The band of the O-H stretch of OH bonded to Si (one mode per cell) at the reacting site before the step Hf-O-H* + HfCl4 → Hf-O-HfCl3* + HCl (earlier: HfCl4 binds at O-H and loses Cl as HCl, then H2O replaces the grafted group's Cl with OH, releasing HCl (three times)) on (101)-oriented alpha-cristobalite SiO2 with 4.9 Q3 Si-OH surface sites per nm² (1.6 nm² cell) was studied in r2SCAN+rVV10, where its average length of the bonds undergoing the stretching vibration equals 0.963 angstrom and its Cartesian interatomic force constant along the bond equals 49.3 eV/Å².
An O atom (neighbours Ga at 1.81 Å (which has 4 O), Zn at 1.91 Å (4 O), Zn at 2.01 Å (4 O)) in amorphous Ga-Zn-O with Ga:Zn = 1:5 (defect-free, quenched sample 2, 1 eV broadening, energy scale calibrated to ZnO's measured peak) was studied in r2SCAN with half a core hole (remark: such values missed their lab check; a learned potential made the glass), where its O K-edge XANES onset energy at σ = 0.25 Mb equals 532.06 eV, its centroid energy of the O K-edge absorption spectrum between 528 and 548 eV equals 538.74 eV and its photon energy at the only peak of the oxygen K-edge X-ray absorption spectrum equals 536.9 eV.
Within r2SCAN+rVV10, the ligand transfer F* + AlCl(CH3)2 → CH3* + AlFCl(CH3), which hands CH3 to a top Al atom (originally bonded to 2 O and 2 F; already with 2 CH3 in place of as many F) on fluorine-passivated α-Al2O3(0001) with 10.2 fluorine atoms per nm² (1.37 nm² cell) (remark: this method missed its lab check on barriers; a lower path may exist; other bonds change too; the barrier may be largely the molecule's release from another site; the product has a lower form; the starting surface has a lower form) is found to have a max_(i<j) (Ej − Ei) along the reaction path, including desorption of 4.85 eV.
Within r2SCAN+rVV10, rearranged bare C54-TiSi2(001) carrying 15.3 adsorbed N per nm² (1.57 nm² cell) (remark: a rebuilt layer, which a real surface needn't reach; from a provisional projection) is found to have a mean pre-modification ICOHP of the unbroken back bonds to Si for a lifted surface Ti atom that binds 4 added N of -2.40 eV and a mean post-modification ICOHP of the unbroken back bonds to silicon for a lifted surface titanium atom bonded to 4 of the added nitrogen atoms of -0.49 eV.
Within harmonic transition-state theory on rev-vdW-DF2, the reaction Ru(cymene)(chd)* → Ru(cyclo[C(CH(CH3)2)CHCHC(CH2)CHCH])(chd)* + H* on Ru(0001) (chd: 1,3-cyclohexadiene, cymene: p-cymene) (remark: this method missed its lab check on barriers; an adsorbate's ring lies on the surface, and has nearly left its metal) is found to have a log10 of the backward rate constant in site⁻¹ s⁻¹ at 300 °C and unit coverages of -14.5.
An O atom (bonded to 2 Ga and 1 Zn at 1.82 to 1.97 Å) in amorphous Ga-Zn-O with Ga:Zn = 2:1 (defect-free, quenched sample 5) was studied in DFT (r2SCAN) (remark: such values missed their lab check; a learned potential made the glass), where its oxygen-17 quadrupolar coupling C_Q equals 3.80 MHz and its EFG asymmetry parameter η equals 0.77.
A Ga atom (neighbours O at 1.79, 1.82 and 1.91 Å; nearest metal Ga at 2.91 Å; 1.79 Å from the defect) with the most spin in its sphere at an O vacancy (charge +1; the missing O was bonded to 3 Ga; nearest metals Ga at 1.6 Å, Ga at 1.8 Å, Ga at 2.1 Å, In at 3.1 Å and Ga at 3.6 Å) in amorphous In-Ga-O with In:Ga = 1:2 was studied in HSE06 on r2SCAN geometries (remark: not checked against measurements; a learned potential made the glass; it may ionize in a larger cell; this method's Ga and In couplings were 30 to 70% too small in two measured radicals; the isotropic part lacks core polarization; this form is never the stable one in HSE06), where its isotropic hyperfine parameter for ⁶⁹Ga equals 816 MHz, its smallest-magnitude ⁶⁹Ga A-tensor principal value equals 771 MHz, its principal ⁶⁹Ga HFCC (middle in magnitude) equals 773 MHz and its gallium-69 principal hyperfine parameter A of largest magnitude equals 903 MHz.
Within hybrid DFT (HSE06), In on Ge's site next to S on Ge's site in diamond-cubic Ge in Fd-3m (at the measured lattice, charge 0, spin 1/2, about C3v symmetry, nucleus: Ge with 4 Ge at 2.45 to 2.46 Å, 3.92 Å from the atom with the most spin, mean of 6 alike) (remark: the cell is far too small for this state; sensitive to the k-mesh; rough, as it's sensitive to the k-mesh; the isotropic part lacks core polarization) is found to have an isotropic component of the germanium-73 hyperfine tensor of -20.2 MHz and a ⁷³Ge dipolar hyperfine constant T (A∥ = a_iso + 2T) of -0.54 MHz.
the reaction 2 Ni(iPr-amd)2(g) + 7 Al(CH3)3(g) → Ni2Al3(s) + 4 Al(iPr-amd)(CH3)2(g) + 13 CH3(g) (iPr-amd: N,N'-diisopropylacetamidinate) was studied in rev-vdW-DF2 (remark: this method missed its lab check, putting depositions too far uphill), where its electronic energy of reaction equals 11.51 eV, its ΔG at 200 °C with each gas at 1 bar equals 5.66 eV, its ΔG at 300 °C with each gas at 1 bar equals 4.65 eV and its ΔG at 400 °C with each gas at 1 bar equals 3.66 eV.
An interstitial cobalt atom in c-boron nitride (in the lowest form on its migration path) was studied in DFT-PBEsol (remark: a rival form or path lies close; not checked against measurements), where its lowest eigenvalue of the elastic dipole tensor in charge state +1, with the Fermi level at the VBM (positive for lattice expansion) equals 26.8 eV, its elastic dipole P_mid (intermediate eigenvalue, positive for outward expansion of the crystal), charge +1, EF = VBM equals 40.3 eV and its highest elastic dipole principal value for the defect with charge +1, Fermi level at the top of the valence band (expansion positive) equals 40.3 eV.
a freestanding Hf0.5Zr0.5O2 membrane with (001) faces and 6 cation layers, derived from the polar oIII polymorph (Pca2_1) (polar axis c, Hf and Zr in alternate planes, 1×2 cell, with 2 × (OH⁻ added on the positive face and H⁺ added on the negative face), doped with 2 In for Hf and 1 O vacancy per 53 Å² cell, dopants in the outermost cation layer at the polarization's positive face) was studied in LDA on r2SCAN+rVV10 geometries (remark: not checked against measurements; includes a lasting rearrangement of the host; sensitive to the arrangement of H), where its change in vacuum-level offset upon doping (positive-polarization face minus negative-polarization face) equals 0.67 eV.
Rh(CH2CHCH2)3 adsorbed on Rh(211) with a precoverage of 7.3 CO nm⁻² (1.78 nm² cell) was studied in optB88-vdW//rev-vdW-DF2 (remark: the same calculation in rev-vdW-DF2 missed its lab check on clean surfaces; an adsorbed state may be short-lived), where its Ead (negative = bound) equals -2.50 eV.
Within DFT-PBEsol, Ba-alloyed RP Sr3Ti2O7 (2 Sr → Ba per 2 f.u.) (lowest arrangement found, stress-free, space group I4/mmm, the ideal Ruddlesden-Popper cell's axes a ≤ b) (remark: the same calculation in r2SCAN+rVV10 missed its lab check) is found to have a ratio of the soft-mode dielectric strength to the ionic permittivity along a of 0.97 and a proportion of the ionic dielectric response along b arising from the soft phonon of 0.97.
The band of the wag of NH2 bonded to Hf and Si (mixed with the rock of NH2 bonded to Si; the 3rd highest in wavenumber of 4 such; one mode per cell) at the reacting site after the step N-H* + HfBr4 → N-HfBr3* + HBr on (0001) face of beta-Si3N4 carrying 6.0 NH2 sites and 6.0 NH sites per nm² (1.5 nm² cell) was studied in r2SCAN+rVV10 (remark: the product may have lower forms), where its weight of the assigned motion in the band equals 44 %.
The antimony recoil atom in cubic aluminium antimonide in F-43m (bonded to 4 Al, 144-atom cell at 0 K, kicked about 3° off [100], 52° from pointing at a bonded neighbour, on a line that passes 2.0 Å from the Al atom 4.7 Å ahead, one trajectory after a recoil of 13.1 eV) was studied in PBEsol on r2SCAN geometries (remark: not checked against measurements), where its excess energy of the relaxed damaged cell over the undamaged cell equals 6.26 eV.
Within PBEsol ΔSCF on r2SCAN+rVV10 geometries, a C atom (in C7H20NSi, which has no bond to the surface; bonded to 3 H and C; 2.3 Å above the adsorbate-free surface's top heavy atom) of reacted SiMe3(NEt2) (turned into C7H20NSi (with H from the slab, with no bond to the surface)) on hydroxylated anatase TiO2(001) surface (4.7 terminal OH/nm²) (coverage 0.78 per nm²) (remark: not checked against measurements; the real surface's full reconstruction is left out; other products may be lower) is found to have a core-level C 1s binding-energy shift (relative to C bonded to 3 H and C in gaseous SiMe3(NEt2)) of 0.46 eV.